{"formula": "amorphous MoO3 with 4.1 OH per nm² (a model of molybdenum's native oxide), carrying the product of Ru(dmbd)(CO)3 → Ru(dmbd)(CO)2* + CO", "case": "reaction Ru(dmbd)(CO)2* + H2 → RuH(dmbd)(CO)2* + H* (with that H on an atom that held the fragment), 1.46 nm² cell, gas at 10 Pa", "xc": "transition-state theory on r2SCAN+rVV10", "remark": "not checked against measurements; from a constrained structure, not a true saddle; its electronic state is in doubt; one patch of a glass that a learned potential made; the precursor's own reaction is doubtful; the reference surface relaxed to a lower form; with estimated vibrations", "log10 of the reverse rate constant in s⁻¹ (250 °C)": 0.7}
{"formula": "a-HfO₂ (6.7 OH/nm²)", "case": "trimethylindium adsorbed on a full inhibitor layer of (dimethylamino)trimethylsilane (bound by SiMe3(NMe2) + H* → SiC3H9* + C2H7N; 2.5 per nm²), less one molecule per cell,, 1.19 nm² cell, gas at 10 Pa", "xc": "transition-state theory on r2SCAN+rVV10", "remark": "not checked against measurements; one patch of a glass that a learned potential made; with estimated vibrations", "log10 of the equilibrium fractional coverage by the intact molecule, ignoring reactions (250 °C)": -3.8}
{"formula": "clean Ru(0001)", "case": "reaction C2H5S* → C2H5* + S* at a full inhibitor layer of diethyl sulfide (bound by Et2S → C2H5S* + C2H5*; 2.5 per nm²), 1.57 nm² cell", "xc": "transition-state theory on rev-vdW-DF2//r2SCAN+rVV10", "remark": "r2SCAN+rVV10 missed its lab check on layers' densities and losses; the products may lie far above their lowest places; with estimated vibrations", "log10 of the reverse rate constant in s⁻¹ (250 °C)": 4.5}
{"formula": "a-SiO₂ (4.1 OH/nm²)", "case": "reaction O-H* + Ru(EtCp)2 → O-Ru(EtCp)* + EtCpH (Ru(EtCp)2 = bis(ethylcyclopentadienyl)ruthenium) at a full inhibitor layer of (dimethylamino)dimethyl(3,3,3-trifluoropropyl)silane (bound by SiMe2(C2H4CF3)(NMe2) + H* → SiC5H10F3* + C2H7N; 2.1 per nm²), less one molecule per cell,, 1.45 nm² cell", "xc": "HSE06-D3(BJ)//r2SCAN+rVV10", "remark": "not checked against measurements; one patch of a glass that a learned potential made; the slab has a lower form", "reaction energy (from the separated reactants to the adsorbed products) [eV]": 0.54, "reaction energy (from the separated reactants to the separated products) [eV]": 1.79}
{"formula": "NiSi(010) (bare, space group Pnma, shortest axis b)", "case": "reaction RuCp2 → C10H9Ru* + H* (by C-H scission; RuCp2 = bis(cyclopentadienyl)ruthenium), 1.13 nm² cell", "xc": "r2SCAN+rVV10", "remark": "crowded by its periodic images; the slab has a lower form", "Bader charge of the reacting Ni atom at the transition state [e]": -0.33, "Bader charge of the reacting Si atom at the transition state [e]": 0.98, "Bader charge of the reacting C atom at the transition state [e]": -0.78, "Bader charge of the reacting H atom at the transition state [e]": -0.05}
{"formula": "clean Cu(111)", "case": "HfCl4 adsorbed on a full inhibitor layer of imidazole (bound by imidazole → C3H3N2* + ½ H2; 6.1 per nm²), 1.48 nm² cell", "xc": "optB88-vdW//r2SCAN+rVV10", "remark": "not checked against measurements", "molecular adsorption energy (negative if bound) [eV]": -0.57}
{"formula": "clean W(110)", "case": "tetrakis(dimethylamido)hafnium adsorbed on a full inhibitor layer of dichlorodimethylsilane (bound by SiMe2Cl2 → SiC2H6* + 2 Cl*; 2.0 per nm²), less one molecule per cell,, 1.48 nm² cell", "xc": "transition-state theory on r2SCAN+rVV10", "remark": "not checked against measurements; with estimated vibrations", "Arrhenius activation energy of molecular desorption (250 °C) [eV]": 0.99, "log10 of the prefactor of molecular desorption in s⁻¹ (250 °C)": 19.1, "log10 of the rate constant of molecular desorption in s⁻¹ (150 °C)": 7.3, "log10 of the rate constant of molecular desorption in s⁻¹ (250 °C)": 9.6, "log10 of the rate constant of molecular desorption in s⁻¹ (350 °C)": 11.1}
{"formula": "bare TiN(100)", "case": "reaction [C4H9S]* + ZnEt2 → Et* + [C4H9S]ZnEt (ZnEt2 = diethylzinc) at a full inhibitor layer of butanethiol (bound by BuSH → C4H9S* + ½ H2; 5.6 per nm²), 1.78 nm² cell", "xc": "r2SCAN+rVV10", "remark": "not checked against measurements; from a constrained structure, not a true saddle; the products lie above the transition state; the reference layer relaxed to a lower form; the top may be a constrained point on the way into the layer", "transition-state energy (relative to the separated reactants) [eV]": 1.36}
{"formula": "amorphous Si3N4 with 4.3 NH2 and 4.3 NH per nm²", "case": "bis(ethylcyclopentadienyl)ruthenium adsorbed on a full inhibitor layer of pinacolborane (bound by HBpin + H* → BC6H12O2* + H2; 1.7 per nm²), less one molecule per cell,, 1.16 nm² cell, gas at 10 Pa", "xc": "transition-state theory on r2SCAN+rVV10", "remark": "not checked against measurements; one patch of a glass that a learned potential made; the slab has a lower form; with estimated vibrations", "log10 of the equilibrium fractional coverage by the intact molecule, ignoring reactions (250 °C)": -4.4}
{"formula": "a-Al₂O₃ (7.2 OH/nm²)", "case": "reaction C11H19O2* + H2 → Hthd + H* at a full inhibitor layer of 2,2,6,6-tetramethyl-3,5-heptanedione (enol) (bound by Hthd + OH* → C11H19O2* + H2O; 1.8 per nm²), 1.11 nm² cell, gas at 10 Pa", "xc": "transition-state theory on rev-vdW-DF2//r2SCAN+rVV10", "remark": "r2SCAN+rVV10 missed its lab check on layers' densities and losses; a higher saddle may lie on the way; crowded by its periodic images; one patch of a glass that a learned potential made; the slab has a lower form", "log10 of the net rate per site in s⁻¹, ignoring competing reactions (150 °C)": -20.4, "log10 of the net rate per site in s⁻¹, ignoring competing reactions (250 °C)": -16.0, "log10 of the net rate per site in s⁻¹, ignoring competing reactions (350 °C)": -13.0, "log10 of the net rate per site in s⁻¹, ignoring competing reactions (450 °C)": -10.8}
{"formula": "bare Mo(110)", "case": "MoO2Cl2 adsorbed on a full inhibitor layer of hexanethiol (bound by HexSH → C6H13S* + ½ H2; 5.9 per nm²), 1.54 nm² cell", "xc": "r2SCAN+rVV10", "remark": "it binds more strongly between the inhibitors", "shortest distance from the molecule's Mo to an inhibitor's H [Å]": 3.08, "height of the precursor's Mo above the undisturbed layer's top heavy atom [Å]": 3.0, "net Bader charge of the adsorbed molecule [e]": -0.36}